Simulation summary

Q: What does rev-vdW-DF2 give for CH3N(CH3)CH2CH2NCH3 adsorbed on NiSi(111) exposing both Ni and Si atoms?
A: The nearest surface Si distance from adsorbate N is 1.75 Å, the longest C–N bond in the adsorbed species is 1.49 Å and the internal C-C bond length of the adsorbate is 1.54 Å.

Q: What does r2SCAN+rVV10 give for NH2 on a Si(100)-(2×1) slab whose dimers each hold one OH and one H, with all OH on the same side of the row (coverage 0.85 per nm², intact) (remark: a self-trapped state could be lower; the gap nearly closes, so it's sensitive to the cell and method; at best metastable, as a reacted form is lower in r2SCAN+rVV10; a bond of the surface opens)?
A: The minimum N-Si distance between adsorbate N and surface Si is 1.72 Å and the maximum adsorption-induced N–H bond length change is -0.017 Å.